InGaNAs [Pm] by DFT-PBEsol (remark: without LO-TO splitting) -> highest optical phonon frequency at Γ 526 cm⁻¹
Ba₄Te₃O [Pm3̄m] by rMS-RPBEl -> volume per atom 41.0 Å^3/atom